First-principles data

At the HSE06 level, Te on O's site in alpha-quartz SiO2 (P3221) (net spin 2 μB at charge +2 and 1 μB at charge +1, in a metastable form at charge +1) (remark: such energies were too low in their lab check) shows a vertical transition energy for radiative electron capture, initial charge state +2 of 4.39 eV, an E_abs for electron photoemission to the conduction band from q = +1 (vertical) of 6.62 eV, a vertical luminescence energy for valence-band hole capture, initial defect charge +1 of 1.20 eV and an E_opt (vertical), hole photoionization to the valence band from charge +2 of 3.43 eV.

According to HSE06, the point defect S_O in monoclinic zirconium dioxide (O site with Zr coordination number 3 and average bond distance 2.09 Å, supercell moment 0 μB for charge +2, 1 μB for charge +1) (remark: it has rearranged away from the named sites; one charge is never the lowest (negative U); such energies were too low in their lab check) has a vertical transition energy for radiative electron capture, initial charge state +2 of 0.55 eV and an E_abs for electron photoemission to the conduction band from q = +1 (vertical) of 4.96 eV.

At the HSE06 level, V_Si-Oᵢ in diamond cubic silicon (#227) (total spin moment of 1 μB in the +1 charge state and 0 μB in the 0 charge state) (remark: a lower electronic state was found; such energies were too low in their lab check) shows a vertical transition energy for radiative electron capture, initial charge state +1 of 0.70 eV and an E_opt (vertical), hole photoionization to the valence band from charge +1 of 0.44 eV.

At the HISS level, the point defect Cuᵢ in monoclinic hafnia (total spin moment of 1 μB in the 0 charge state and 0 μB in the -1 charge state) (remark: one charge is never the lowest (negative U); such values missed their lab check) shows a vertical transition energy for radiative electron capture, initial charge state 0 of 0.08 eV and an E_abs for electron photoemission to the conduction band from q = -1 (vertical) of 2.18 eV.

According to r²SCAN, the point defect Os_Si in beta-silicon nitride (total spin moment of 1 μB in the +1 charge state and 0 μB in the 0 charge state) (remark: such energies were too low in their lab check) has a vertical transition energy for radiative electron capture, initial charge state +1 of 3.25 eV, an E_abs for electron photoemission to the conduction band from q = 0 (vertical) of 4.53 eV, a vertical luminescence energy for valence-band hole capture, initial defect charge 0 of 0.46 eV and an E_opt (vertical), hole photoionization to the valence band from charge +1 of 1.74 eV.

According to HSE06, Se on C's site in 4H-SiC (P63mc) (on the hexagonal site of C, net spin 1 μB at charge +1 and 0 μB at charge 0) (remark: such energies were too low in their lab check) has a vertical transition energy for radiative electron capture, initial charge state +1 of 0.07 eV, an E_abs for electron photoemission to the conduction band from q = 0 (vertical) of 0.93 eV, a vertical luminescence energy for valence-band hole capture, initial defect charge 0 of 2.21 eV and an E_opt (vertical), hole photoionization to the valence band from charge +1 of 3.08 eV.

At the DD-r2SCAN level, the point defect Te_O in monoclinic gallium(III) oxide (O site with Ga coordination number 3 and average bond distance 1.91 Å, supercell moment 0 μB for charge +2, 1 μB for charge +1) (remark: a lower electronic state was found; one charge is never the lowest (negative U); the host also self-traps holes; such values missed their lab check) shows a vertical luminescence energy for valence-band hole capture, initial defect charge +1 of 0.94 eV and an E_opt (vertical), hole photoionization to the valence band from charge +2 of 4.91 eV.

According to r²SCAN, Ge on N's site in wurtzite GaN (P63mc) (net spin 3 μB at charge +2 and 2 μB at charge +1, in a metastable form at charge +1) (remark: such energies were too low in their lab check) has a vertical transition energy for radiative electron capture, initial charge state +2 of 1.54 eV and an E_opt (vertical), hole photoionization to the valence band from charge +2 of 0.83 eV.